First-principles data

SrPbSe2 (strontium lead selenide) in P4/mmm, no. 123, (110) surface plane, t_film = 9.2 Å
functional: HISS+SOC
remark: doubtful: it includes the strain energy of another functional's geometry
specific surface energy: 0.3 J/m2

V2Pt3Pd in Cmmm, (100) surface, 7.7 Å film
functional: BEEF-vdW
DOS within ~0.2 eV of EF: 1.186 states/eV per atom